Calculations on cubic AlHfIrSr (F4̄3m, no. 216) with r²SCAN yield a mass density of 10.53 g/cm3, an average nearest-neighbor distance ⟨dNN⟩ of 2.919 Å, an a of 6.740 Å and an avg. NN distance at the Sr site (8 neighbors) of 2.919 Å. With r²SCAN, we obtain for rhombohedral SeZn (R3m, no. 160) a mass density of 5.268 g/cm3, an average nearest-neighbor distance ⟨dNN⟩ of 2.453 Å, an a of 4.001 Å, a length of lattice vector c of 49.24 Å and an avg. NN distance at the Se site (4 neighbors) of 2.454 Å. Experimentally, SeZn (zincblende, F-43m) has a density of 5.27 g/cm³. With r²SCAN, we obtain for rock-salt InAs (Fm-3m) (-1% biaxial strain in the (001) plane) a mass density of 6.980 g/cm3, an average nearest-neighbor distance ⟨dNN⟩ of 2.813 Å, a distance from arsenic to the closest atom in its first coordination shell of 2.813 Å, a largest As–ligand distance in the first coordination shell of 2.852 Å and an ε⊥ (normal to the (001) plane) of 0.363 %. As measured, unstrained InAs (sphalerite, F-43m) has a density of 5.71 g/cm³. With PBEsol, we obtain for orthorhombic AlFe₂Sc₂ (Immm, no. 71) a mass density of 4.866 g/cm3, an average nearest-neighbor distance ⟨dNN⟩ of 2.443 Å, an a of 3.974 Å, a b of 5.112 Å, a length of lattice vector c of 7.679 Å and an avg. NN distance at the Fe site (10 neighbors) of 2.649 Å.